Q: What does r2SCAN+rVV10 give for the removal of one surface atom as TiBr4(g) on tetragonal SrTiO3(001) (TiO2 termination), clean at the outset, after O→Br exchange of 5.0 O per nm² with 2 Br per O removed (surface unit cell of 1.21 nm²) (remark: not checked against measurements; a rebuilt layer, which a real surface needn't reach; an upper bound)?
A: The lowest removal energy found among the sites, with any ligands supplied by the surface is 2.76 eV.

Task: estimate the r2SCAN+rVV10 result for the removal of one surface atom as Ag(g) on Ag(100) slab, initially bare, with O surface coverage of 3.0 atoms per square nanometre (surface unit cell of 1.33 nm²) (remark: not checked against measurements; an upper bound).
Answer: lowest removal energy found among the sites, with any ligands supplied by the surface 3.76 eV